Calculated properties

Crystal  Symmetry  Case  Method  (V − V_0)/V_0 [%]
rhombohedral AcBrGeMg  #166  at 1 GPa  r2SCAN+D3(BJ)  -3.233